Simulation summary

crystal & case & functional & remark & result \\
\hline
argutite (germanium dioxide) & Co on the Ge site, charge -2, spin 3/2, about D2h symmetry, nucleus: O with 2 Ge at 1.81 Å and 1 Co at 2.01 Å, 2.01 Å from the atom with the most spin, mean of 4 alike & r2SCAN on HSE06 geometries & in a test radical the isotropic part was over 25% off the all-electron value & a$_{iso}$(¹⁷O) -19.3 MHz; ¹⁷O dipolar hyperfine coupling T (A∥ = a$_{iso}$ + 2T) -2.91 MHz \\
amorphous 2:3:1 indium-gallium-zinc oxide & O atom (of a hydroxyl; neighbours Zn at 2.23 Å (which has 5 O), Ga at 2.32 Å (5 O), In at 2.39 Å (6 O), In at 2.45 Å (6 O); H at 0.971 Å; 0.97 Å from the defect) at an O vacancy holding two H (charge +2; as one H on metal and a hydroxyl; the missing O was bonded to 1 In and 2 Ga; nearest metals Ga at 1.9 Å, In at 2.1 Å, Ga at 2.5 Å, In at 3.1 Å and Ga at 3.5 Å) & HSE06 ΔSCF on r2SCAN geometries & a learned potential made the glass; without the cell's charged background, about 0.2 eV higher per unit of positive charge & O 1s chemical shift in binding energy, referenced to the average of all O sites in the defect-free film 1.34 eV \\
AlN with dual cation substitution by Be (8.33%) and Zr (8.33%) in the layered-hexagonal (h-BN-type) phase, layers held planar & relaxed lattice parameters and positions (zero stress), one Al$_{40}$Be$_4$Zr$_4$N$_{48}$ SQS, no configurational averaging & DFT (PBEsol) & not checked against measurements & lattice parameter a 3.312 angstrom; unit-cell edge c 4.238 angstrom \\
layer of SiO$_2$ on top of Si$_3$N$_4$ & N atom (bonded to 3 Si at 1.72 to 1.91 Å; 1.9 Å from the defect's centre; 5.0 Å into the amorphous Si3N4 from the other interface) at a Si dangling bond (backed by three N) (charge -1; 6.9 Å into the amorphous Si3N4 from the interface) in a stack & PBEsol ΔSCF on HSE06 geometries & atoms' shifts narrowly missed their lab check; one small model of the interface & E$_B$ − ⟨E$_B$⟩ for N 1s (average taken inside the amorphous Si$_3$N$_4$ without the defect) -1.10 eV; N 1s binding energy shift due to initial-state effects, relative to the line averaged over the interior of the amorphous Si$_3$N$_4$ before the defect is introduced -0.78 eV; final-state term in ΔE$_B$(N 1s), taking the interior mean of the defect-free amorphous Si$_3$N$_4$ as zero -0.32 eV \\